First-principles data

According to r2SCAN, Sc2RuPd (space group P4/mmm) has a shear modulus of 63.9 GPa, a Young's modulus of 166 GPa, a Poisson ratio of 0.30, a density of 7.27 g/cm³, a hydrostatic bulk modulus of 137 GPa and a universal anisotropy index of 0.24. According to r2SCAN, orthorhombic Y₂CoIrSi₄ (space group Amm2) has a shear modulus of 56.4 GPa, a Young's modulus of 149 GPa, a Poisson ratio of 0.32, a density of 6.62 g/cm³, a hydrostatic bulk modulus of 134 GPa and a universal anisotropy index of 0.17. According to r2SCAN, IrAl3 (space group P63/mmc) has a shear modulus of 63.5 GPa, a Young's modulus of 169 GPa, a Poisson ratio of 0.33, a density of 7.42 g/cm³, a hydrostatic bulk modulus of 165 GPa and a universal anisotropy index of 1.6. At the r2SCAN level, orthorhombic IrAlSi (space group Pmn2₁) shows a shear modulus of 90.0 GPa, a Young's modulus of 235 GPa, a Poisson ratio of 0.31, a density of 9.55 g/cm³, a hydrostatic bulk modulus of 200 GPa and a universal anisotropy index of 0.35. At the r2SCAN level, rhombohedral BaRuO₅ (space group R-3c) shows a shear modulus of 17.5 GPa, a Young's modulus of 45.1 GPa, a Poisson ratio of 0.29, a density of 4.56 g/cm³, a hydrostatic bulk modulus of 35.9 GPa and a universal anisotropy index of 0.06. At the r2SCAN level, AgTi3S6 (space group P-31c) shows a shear modulus of 26.9 GPa, a Young's modulus of 69.0 GPa, a Poisson ratio of 0.28, a density of 3.76 g/cm³, a hydrostatic bulk modulus of 47.6 GPa and a universal anisotropy index of 3.3. At the r2SCAN level, In4GaSn5 (space group Cmmm) shows a shear modulus of 4.0 GPa, a Young's modulus of 11.6 GPa, a Poisson ratio of 0.46, a density of 7.17 g/cm³, a hydrostatic bulk modulus of 46.4 GPa and a universal anisotropy index of 9.4. At the r2SCAN level, CaZrP2 (space group R-3m) shows a shear modulus of 59.2 GPa, a Young's modulus of 144 GPa, a Poisson ratio of 0.22, a density of 3.77 g/cm³, a hydrostatic bulk modulus of 85.8 GPa and a universal anisotropy index of 0.51. At the r2SCAN level, cubic Mg₄B₆O₁₂S (space group I-43m) shows a shear modulus of 78.9 GPa, a Young's modulus of 206 GPa, a Poisson ratio of 0.30, a density of 2.83 g/cm³, a hydrostatic bulk modulus of 176 GPa and a universal anisotropy index of 0.07. At the r2SCAN level, orthorhombic TiIrO₄ (space group Cmmm) shows a shear modulus of 105 GPa, a Young's modulus of 279 GPa, a Poisson ratio of 0.32, a density of 7.94 g/cm³, a hydrostatic bulk modulus of 260 GPa and a universal anisotropy index of 2.7. According to r²SCAN+rVV10, cubic FrCl (space group Pm-3m) has a shear modulus of 12.5 GPa, a Young's modulus of 31.2 GPa, a Poisson ratio of 0.25, a density of 5.91 g/cm³, a hydrostatic bulk modulus of 20.9 GPa and a universal anisotropy index of 0.05. According to r2SCAN, tetragonal CaY₂GaN (space group P4/mmm) has a shear modulus of 68.3 GPa, a Young's modulus of 161 GPa, a Poisson ratio of 0.18, a density of 4.65 g/cm³, a hydrostatic bulk modulus of 82.4 GPa and a universal anisotropy index of 0.05. According to r²SCAN+rVV10, monoclinic GePO₃F (space group P2₁/c) has a shear modulus of 20.6 GPa, a Young's modulus of 47.5 GPa, a Poisson ratio of 0.16, a density of 3.35 g/cm³, a hydrostatic bulk modulus of 16.9 GPa and a universal anisotropy index of 1.9. According to r²SCAN+rVV10, La4AuTe2Se (space group P2/m) has a shear modulus of 26.8 GPa, a Young's modulus of 70.2 GPa, a Poisson ratio of 0.31, a density of 7.16 g/cm³, a hydrostatic bulk modulus of 61.9 GPa and a universal anisotropy index of 1.6. According to r2SCAN, YMn4P2 (space group P42/mnm) has a shear modulus of 78.3 GPa, a Young's modulus of 181 GPa, a Poisson ratio of 0.16, a density of 6.03 g/cm³, a hydrostatic bulk modulus of 86.5 GPa and a universal anisotropy index of 0.28. At the r2SCAN level, monoclinic YS₂ (space group P2₁/c) shows a shear modulus of 47.6 GPa, a Young's modulus of 120 GPa, a Poisson ratio of 0.26, a density of 4.19 g/cm³, a hydrostatic bulk modulus of 84.2 GPa and a universal anisotropy index of 0.26. Experimentally, YS2 (phase not stated) has a density of 4.25 g/cm³.